Formula; Symmetry; Case; Theory; Result
orthorhombic HfSnO₄; Cmmm, no. 65; -; HSE; calculated band gap 4.12 eV
monoclinic RbLiCdO₂; C2/m, no. 12; +3% biaxial strain in the (001) plane, other dimensions held; r²SCAN; static dielectric constant 9.9